First-principles data

compound, symmetry, case, theory, remark, result
Fe3Ni20B6, Fm-3m, "neutral O interstitial, 29-atom cell, from the pure elements", LDA, doubtful: it includes the strain energy of another functional's geometry, E_form 1.43 eV
BaScAu, P4/nmm, -, PBEsol, -, density of states N(E) averaged over approximately EF ± 0.2 eV 1.460 states/eV per atom
calcium scandium copper selenide (CaScCuSe₃), Cmcm, "copper-site lead (Pb_Cu), 1 in 6", r2SCAN, doubtful, energy of substitution 3.38 eV
sodium sulfide (NaS), I4/mmm, -, HSE06, -, electron effective mass m* 0.54 m0
ordered Hg₀.₆Zn₀.₄Te(11-20) slab, R3m, 6.7 Å film, HSE06, -, theoretical E_gap 1.74 eV
ordered WS₁.₅Se₀.₅, P2₁/m, "sulfur-site nitrogen (N_S) (site 2 of 3), 8.33% N", GFN1-xTB (tight binding), -, theoretical width of the largest electronic gap close to EF 0.669 eV; theoretical ε(lowest unoccupied) − ε(highest occupied) 0.000 eV
PdK₂F₃Br(0 1 0) slab, Amm2, 19.8 Å film, r2SCAN, -, E_vac − E_CBM 3.89 eV
palladium selenide (PdSe), -, "slab model of the (11-20) surface, about 11 Å thick, with S for the outermost Se", r2SCAN, -, theoretical E_gap 0.00 eV
Ag-Ga-Al compound Ag₂GaAl₄, R-3m, "(11-20) slab, 6.0 Å film", PBEsol, -, density of states N(E) averaged over approximately EF ± 0.2 eV 0.318 states/eV per atom
Fe₆B₂Ge, Immm, -, PBEsol+DMFT, -, largest screened d-shell local moment in the paramagnetic phase 1.089 Bohr magnetons; largest instantaneous d-shell magnetic moment 2.012 Bohr magnetons
Ti-Pd-Zn compound TiPdZn₂, F-43m, "(1 1 0) slab, 6.5 Å film", r2SCAN+SOC, -, workfunction 4.32 eV
yttrium platinum arsenide (YPtAs), P6₃/mmc, -, HSE06, -, density of states N(E) averaged over approximately EF ± 0.4 eV 0.193 states/eV per atom